Calculated properties

gaseous ZrCl2(OMe)2, name: dichlorodimethoxozirconium by CCSD(T)//ωB97X-D3(BJ) (remark: not checked against measurements) => vertical ionization energy 10.88 eV, adiabatic ionisation energy 10.16 eV, electron affinity (adiabatic) 0.41 eV, anion vertical electron detachment energy (VEDE) 1.67 eV
gaseous GeH(NMe2)2, name: bis(dimethylamido)hydridogermanium by CCSD(T)//ωB97X-D3(BJ) (remark: not checked against measurements) => vertical ionization energy 6.55 eV, adiabatic ionisation energy 5.76 eV, vertical electron affinity 0.80 eV, electron affinity (adiabatic) 1.68 eV, anion vertical electron detachment energy (VEDE) 2.66 eV